Computed values

Calculations on BaCaMg2P2H2 [Imma] with AM05 yield an electron effective mass of 0.35 m_0. Calculations on substitutional palladium on the platinum site (site 1 of 2) in AlPt3 [#140] (1-in-24 replacement) with r²SCAN+rVV10 yield a density of electronic states g(E) within roughly 0.4 eV on either side of the Fermi level of 0.481 states/eV per atom.